Computed values

We ran r²SCAN on Ca3Mg4Si4 [Immm] and found that its field gradient Vzz (Mg) is -0.56 ×10²¹ V/m², its field gradient's asymmetry (Mg) is 0.40, its quadrupole coupling size (Mg) is 2.71 MHz and its highest NQR line (Mg) is 0.790 MHz.

When triclinic C16H8Cl2N2O2S2 [P-1] is calculated with r2SCAN+rVV10, the field gradient Vzz (Cl) is 35.2 ×10²¹ V/m², the field gradient's asymmetry (Cl) is 0.12, the quadrupole coupling size (Cl) is 69.5 MHz and the highest NQR line (Cl) is 34.8 MHz.

We ran r2SCAN+U on rhombohedral RbLi2CeI6 [R3] and found that its field gradient Vzz (Rb) is 1.71 ×10²¹ V/m², its field gradient's asymmetry (Rb) is 0.00, its quadrupole coupling size (Rb) is 5.51 MHz and its highest NQR line (Rb) is 2.75 MHz.

We ran r²SCAN on tetragonal Ti4Ni15Cu [P4/mmm] and found that its field gradient Vzz (Cu) is 0.23 ×10²¹ V/m², its field gradient's asymmetry (Cu) is 0.00, its quadrupole coupling size (Cu) is 1.20 MHz and its highest NQR line (Cu) is 0.600 MHz.

When orthorhombic ZrSbSe [Immm] is calculated with r²SCAN, the field gradient Vzz (Zr) is 5.88 ×10²¹ V/m², the field gradient's asymmetry (Zr) is 0.22, the quadrupole coupling size (Zr) is 25.0 MHz, the highest NQR line (Zr) is 7.44 MHz, the field gradient Vzz (Sb) is 25.0 ×10²¹ V/m² and the field gradient's asymmetry (Sb) is 0.57.

When orthorhombic Ti2Ta3Al3 [Pmmm] is calculated with r²SCAN, the field gradient Vzz (Ti) is -3.41 ×10²¹ V/m², the field gradient's asymmetry (Ti) is 0.86, the quadrupole coupling size (Ti) is 20.3 MHz and the highest NQR line (Ti) is 4.01 MHz.

We ran r2SCAN+rVV10 on tetragonal Cs2SeCl4 [I4/mmm] and found that its field gradient Vzz (Cl) is 18.1 ×10²¹ V/m², its field gradient's asymmetry (Cl) is 0.04, its quadrupole coupling size (Cl) is 35.7 MHz and its highest NQR line (Cl) is 17.9 MHz.

We ran r²SCAN on tetragonal Y2Rh2Pd [P4/mbm] and found that its field gradient Vzz (Y) is -7.58 ×10²¹ V/m², its field gradient's asymmetry (Y) is 0.24, its field gradient Vzz (Rh) is 11.0 ×10²¹ V/m², its field gradient's asymmetry (Rh) is 0.53, its field gradient Vzz (Pd) is 8.42 ×10²¹ V/m² and its field gradient's asymmetry (Pd) is 0.00.

When hexagonal CaNi3AgB [P6/mmm] is calculated with r²SCAN, the field gradient Vzz (Ni) is -2.64 ×10²¹ V/m², the field gradient's asymmetry (Ni) is 0.67, the quadrupole coupling size (Ni) is 10.4 MHz, the highest NQR line (Ni) is 5.55 MHz, the field gradient Vzz (Ag) is -12.8 ×10²¹ V/m² and the field gradient's asymmetry (Ag) is 0.00.

When monoclinic LaNiAl [P2_1/c] is calculated with r²SCAN, the field gradient Vzz (La) is 12.9 ×10²¹ V/m², the field gradient's asymmetry (La) is 0.22, the quadrupole coupling size (La) is 64.1 MHz, the highest NQR line (La) is 13.7 MHz, the field gradient Vzz (Ni) is 10.9 ×10²¹ V/m² and the field gradient's asymmetry (Ni) is 0.13.

We ran r2SCAN+rVV10 on orthorhombic LiEuPSe4 [Ama2] and found that its field gradient Vzz (Li) is -0.094 ×10²¹ V/m², its field gradient's asymmetry (Li) is 0.48, its quadrupole coupling size (Li) is 0.091 MHz, its highest NQR line (Li) is 0.047 MHz, its field gradient Vzz (Eu) is -10.9 ×10²¹ V/m² and its field gradient's asymmetry (Eu) is 0.14.

When Ba4Sb2O [P21/m] is calculated with r2SCAN+rVV10, the field gradient Vzz (O) is -0.71 ×10²¹ V/m², the field gradient's asymmetry (O) is 0.11, the quadrupole coupling size (O) is 0.437 MHz and the highest NQR line (O) is 0.131 MHz.

We ran r²SCAN on tetragonal La2Pt3CuSi4 [P-4m2] and found that its field gradient Vzz (La) is 4.69 ×10²¹ V/m², its field gradient's asymmetry (La) is 0.59, its quadrupole coupling size (La) is 23.4 MHz, its highest NQR line (La) is 4.83 MHz, its field gradient Vzz (Cu) is -0.69 ×10²¹ V/m² and its field gradient's asymmetry (Cu) is 0.00.

We ran r2SCAN+rVV10 on triclinic C13H12Br2N4OZn [P-1] and found that its field gradient Vzz (Zn) is -4.08 ×10²¹ V/m², its field gradient's asymmetry (Zn) is 0.53, its quadrupole coupling size (Zn) is 12.0 MHz, its highest NQR line (Zn) is 3.44 MHz, its field gradient Vzz (O) is -11.2 ×10²¹ V/m² and its field gradient's asymmetry (O) is 0.78.

When trigonal RbMgInBr6 [P-31c] is calculated with r2SCAN+rVV10, the field gradient Vzz (Br) is 21.1 ×10²¹ V/m², the field gradient's asymmetry (Br) is 0.84, the quadrupole coupling size (Br) is 157 MHz and the highest NQR line (Br) is 87.4 MHz.

When monoclinic Ac2NiSnO6 [P2_1/c] is calculated with r2SCAN+U, the field gradient Vzz (Ni) is -0.19 ×10²¹ V/m², the field gradient's asymmetry (Ni) is 0.52, the quadrupole coupling size (Ni) is 0.743 MHz, the highest NQR line (Ni) is 0.388 MHz, the field gradient Vzz (Ac) is -23.3 ×10²¹ V/m² and the field gradient's asymmetry (Ac) is 0.25.